We ran PBEsol (partly with r²SCAN force constants) + T-matrix and Boltzmann transport on vanadium at the In position in ZB indium arsenide (neutral, 2 unpaired electrons, 1e20 defects/cm³, 300 K, relaxation-time approximation) (remark: the same calculation in r2SCAN missed its lab check; leaves out scattering by the defect's spin or reorientation; the host's gap nearly or wholly closes in this functional) and found that its frequency below which phonons carry 50% of the heat is 0.93 THz and its phonon MFP Λ at κ_cum/κL = 50% is 340 nm. We ran HSE06 (partly with r²SCAN force constants) + T-matrix and Boltzmann transport on Ta at the C position in 4H-silicon carbide (4H polytype, quasi-cubic (k) C site, charge +2, 1 unpaired electron, Ta relaxed off the site, no free-carrier scattering, 1e20 defects/cm³, 300 K, relaxation-time approximation) (remark: the same calculation in r2SCAN missed its lab check on dopants that give free carriers; the defect's scattering is probably a little low; leaves out scattering by the defect's spin or reorientation; from a small supercell, whose images affect the defect strongly) and found that its frequency below which phonons carry 50% of the heat is 2.1 THz and its phonon MFP Λ at κ_cum/κL = 50% is 760 nm. We ran HSE06 (partly with r²SCAN force constants) + T-matrix and Boltzmann transport on Co on Sn's site in rutile SnO2 (space group P42/mnm) (neutral, 1 unpaired electron, 1e20 defects/cm³, 300 K, relaxation-time approximation) (remark: the same calculation in r2SCAN missed its lab check; leaves out scattering by the defect's spin or reorientation) and found that its frequency below which phonons carry 50% of the heat is 2.7 THz and its phonon MFP Λ at κ_cum/κL = 50% is 90 nm. When H at the Te position in zinc blende ZnTe (charge +1, H relaxed off the site, like an interstitial beside a vacancy, no free-carrier scattering, 1e20 defects/cm³, 300 K, relaxation-time approximation) is calculated with r²SCAN + T-matrix and Boltzmann transport (remark: this method missed its lab check on dopants that give free carriers; the defect's scattering is probably a little low), the frequency below which phonons carry 50% of the heat is 0.84 THz and the phonon MFP Λ at κ_cum/κL = 50% is 190 nm.